First-principles data

HSE06 gives an Y substitutional on Hf (Y_Hf) in HfZrO4 (P21) (an ordered alloy) (remark: not checked against measurements) a highest stable charge of 1 e and a lowest stable charge of -1 e.